DFT results

Ba5Al5P [P-6m2] by DFT (r2SCAN) => field gradient Vzz (P) -1.72 ×10²¹ V/m², field gradient's asymmetry (P) 0.00